Computed values

When rhombohedral Mg6ZnSe7 (space group R-3m) is calculated with PW91, the orientationally averaged effective hole mass (harmonic average) is 0.676 m₀.

When trigonal InGa3Al2N6 (space group P3m1) is calculated with GGA-PBEsol, the orientationally averaged effective hole mass (harmonic average) is 0.562 m₀.

We ran vdW-DF-C09 on monoclinic MnNiP2S6 (space group C2) (remark: doubtful: the gap is so narrow that the bands may be inverted) and found that its orientationally averaged effective hole mass (harmonic average) is 0.706 m₀.

When trigonal YGaP2 (space group P3m1) is calculated with r2SCAN+rVV10, the orientationally averaged effective hole mass (harmonic average) is 1.322 m₀.